Task: estimate the r2SCAN+SOC result for the (100) surface plane of IrMgP [Pnma] (6.4 Å thin film) (remark: doubtful: it includes the strain energy of another functional's geometry).
Answer: surface energy 1.22 J/m²

Q: What does MS2 give for Au2FeZn [Fm-3m]?
A: The calculated band gap is 0.00 eV.

Q: What does DFT-LDA give for Al2BInP4 [Amm2]?
A: The volume is 18.8 Å³ per atom.

Task: estimate the r2SCAN+D3(BJ) result for an ultrathin sheet of Pt2Se3Te [Pm] (3 ML).
Answer: cleavage energy 0.52 J/m²

Task: estimate the hybrid DFT (HSE06) result for Au4Cu3Zn [C2/m].
Answer: density of states within about 0.4 eV of the Fermi level 0.240 states/eV per atom

Q: What does DFT-LDA give for BiLaO3 [Pnma]?
A: The hole mass (harmonic mean over directions) is 1.268 m_e.

Q: What does DFT (PBEsol) give for C2HfN2Zr3 [C2/m]?
A: The density of states within about 0.4 eV of the Fermi level is 0.272 states/eV per atom.

Task: estimate the r2SCAN+D3(BJ) result for a neutral H interstitial in Pd7Cu3 [C2/m] (30-atom cell).
Answer: density of states within about 0.4 eV of the Fermi level 0.898 states/eV per atom

Q: What does hybrid DFT (HSE06) give for the (100) surface plane of CoFeSi2Sr [I-4m2] (7.9 Å thin film) (remark: doubtful: it includes the strain energy of another functional's geometry)?
A: The surface energy is 0.85 J/m².

Q: What does HISS give for Br6Li2Re [P-31m] (remark: not the ground state)?
A: The net moment is 0.33 μB per atom.

Q: What does rVV10 give for SeSn2Te2 [R-3m]?
A: The bulk modulus is 38 GPa.

Q: What does DFT (r2SCAN) give for AuCu3Sn4 [P-3m1]?
A: The lattice constant a is 4.197 Å, the lattice constant c is 10.31 Å, the density is 9.110 g/cm³, the mean distance to the nearest neighbour is 2.620 Å and the shortest distance between two atoms is 2.483 Å.

Task: estimate the DFT (PBEsol) result for Co3Ge4NiZr4 [I-42m].
Answer: energy of formation -0.76 eV per atom

Q: What does hybrid DFT (HSE06) give for CGaNbTi [P63mc]?
A: The bulk modulus is 180 GPa.

Task: estimate the DFT (PBEsol) result for AgBa4Zn [P4/mmm].
Answer: bulk modulus 16 GPa

Task: estimate the DFT (r2SCAN) result for InMg2Rh3 [Cmmm].
Answer: density of states within about 0.2 eV of the Fermi level 0.371 states/eV per atom